Calculated properties

ZrRh4Zn2In (#123) was studied in r2SCAN, where its zz component of the In electric-field-gradient tensor in its principal axis system equals 0.39 ×10²¹ V/m², its EFG asymmetry (In) equals 0.00, its magnitude of e²qQ/h at the In site equals 7.26 MHz and its highest nuclear quadrupole resonance frequency of indium equals 1.21 MHz.